Formula; Case; Theory; Remark; ¹¹⁵In hyperfine tensor average (A_xx + A_yy + A_zz)/3 [MHz]; Weakest principal hyperfine coupling to the indium-115 nucleus [MHz]; ¹¹⁵In HFCC (intermediate-magnitude principal component) [MHz]; Largest-magnitude principal value of the ¹¹⁵In hyperfine tensor [MHz]
amorphous phase of InGaZnO4 (3 K/ps quench); "In atom (neighbours O at 2.10, 2.11, 2.16, 2.19 and 2.25 Å; nearest metal Zn at 3.18 Å; 3.46 Å from the defect) at an O vacancy (charge +1; the missing O was bonded to 3 Ga; nearest metals Ga at 1.9 Å, Ga at 1.9 Å, Ga at 2.2 Å, Ga at 2.9 Å and Zn at 3.4 Å)"; LAK on r²SCAN geometries; "not checked against measurements; a learned potential made the glass; the isotropic part lacks core polarization; this form is never the stable one in HSE06"; -28.3; -27.4; -28.1; -29.3